{"formula": "amorphous Ga-Zn oxide (Ga:Zn = 1:2)", "case": "O atom (bonded to 2 Ga and 1 Zn; 3.39 Å from the defect) at an O vacancy holding one H (charge -1; as H on metal; the missing O was bonded to 2 Ga and 1 Zn; nearest metals Ga at 1.6 Å, Ga at 1.7 Å, Zn at 2.1 Å, Zn at 2.6 Å and Zn at 3.5 Å)", "xc": "HSE06 on r2SCAN geometries", "remark": "such values missed their lab check; a learned potential made the glass; metals trap two of the electrons, and in HSE06 such forms are almost never as stable as charge +1", "¹⁷O quadrupole coupling constant (C_Q) [MHz]": 5.54}